Calculated properties

cubic AlRh (Pm-3m), substitutional Nb on the Rh sublattice at an anti-phase boundary on (110), shift vector 1/2[1-11], laterally offset from the ideal fault structure; r²SCAN; magnetic moment of Nb at the site nearest the fault plane: 0.34 Bohr magnetons; local magnetic moment on Nb in the bulk-like region away from the fault: 1.31 Bohr magnetons